With GGA-PBE, we obtain for Cu2GaInO4 (P-3m1) (at 3 GPa) a calculated minimum direct band gap of 1.120 eV.
Calculations on PtPd3Ge2Si2 (Pm) (+6.75% shear strain between [010] and [001]) with optB88-vdW yield a density of states within about 0.2 eV of the Fermi energy of 0.285 states/eV per atom, an elastic strain energy of 14.56 meV per atom and a shear stress of 4.191 GPa.
With CHGNet 0.3.0 (machine-learned potential), we obtain for an atomically thin sheet of As2Te3 (arsenic telluride) (remark: without LO-TO splitting) a highest optical phonon frequency at Γ of 193 cm^-1.
With SCAN, we obtain for AsNbPTa (P3m1) a density of states within about 0.2 eV of the Fermi energy of 0.178 states/eV per atom.
With GFN1-xTB (tight binding), we obtain for Al2GaInP4 (R3m) (+1.5% biaxial strain in the (10-10) plane) a V/N of 23.2 Å3/atom.
Calculations on CdSSeZn (P3m1) with GGA-PBE yield an electron effective mass m* of 0.10 m₀.
Calculations on MoReTe4 (P-6m2) with optB88-vdW yield a net magnetization of 0.07 μB/atom.
With MACE-MPA-0 (machine-learned potential), we obtain for BaTiO3 (barium titanate) (Amm2) (-4.5% biaxial strain in the (010) plane, other dimensions held) an elastic strain energy of 63.86 meV per atom and a ⟨σ∥⟩ (tension positive) of -19.44 GPa.
With PET-OMat-S (machine-learned potential), we obtain for NiPt (P-6m2) (+3.6% uniaxial strain along [0001], other dimensions held) an elastic strain energy of 16.68 meV per atom and a uniaxial stress σ (positive in tension) of 10.39 GPa.
Calculations on Cd2PbSSe2 (I-4m2) with revPBE+D3(BJ) (remark: without LO-TO splitting) yield a highest optical phonon frequency at Γ of 258 cm^-1.
Calculations on Al3C4Ti3 (P3m1) with MACE-MPA-0 (machine-learned potential) yield a lowest zone-centre optic mode frequency (negative when imaginary) of -41.83 cm^-1.
With GGA-PBEsol, we obtain for AlPt (P4/mmm) (on the lattice of PtFe) an average nearest-neighbor distance of 2.618 Å and a ⟨dNN⟩ (Al site, 10-fold coordination) of 2.633 Å.
With rev-vdW-DF2, we obtain for SeSn2Te (P4mm) a V/N of 27.3 Å3/atom.
Calculations on Y2HfTiO7 (Cm) (+0.5% biaxial strain in the (100) plane) with PET-OMAD-S (machine-learned potential) yield an elastic strain energy of 0.265 meV per atom and a ⟨σ∥⟩ (tension positive) of 0.576 GPa.
With SevenNet-l3i5 (machine-learned potential), we obtain for CaCuHfO4 (I4mm) a lowest zone-centre optic mode frequency (negative when imaginary) of -56.95 cm^-1.
With rSCAN, we obtain for Ca2TiMoO6 (I4/m) (on the lattice of Sr2TiMoO6) (remark: doubtful) a net magnetization of 0.20 μB/atom.